First-principles data

With transition-state theory on HSE06-D3(BJ)//r2SCAN+rVV10, we obtain for H2 adsorbed on amorphous Al2O3 with 7.2 OH per nm², carrying the product of O-H* + WCl5 → O-WCl4* + HCl (1.11 nm² cell, gas at 10 Pa) (remark: not checked against measurements; one patch of a glass that a learned potential made; the precursor's own reaction is doubtful; the slab has a lower form) a log₁₀ of the equilibrium fractional surface coverage of the undissociated molecule at 250 °C, reactions excluded of -9.8. Calculations on the Sn impurity on the (0001) surface of Ru (P6<sub>3</sub>/mmc) (unreconstructed, with the B step (close-packed, with a triangular microfacet), on the vicinal (01-19) surface with terraces 10.5 Å wide on average, between A and B steps in turn, one Sn per 8.1 Å of step, with Sn in place of a top-layer Ru atom at the step's foot) with PBEsol yield a vertical distance above the unrelaxed step edge of -1.88 Å, an in-plane offset Δx from the unrelaxed step edge in the step-down direction of 0.95 Å and a d<sub>min</sub>(Sn-Ru) of 2.66 Å.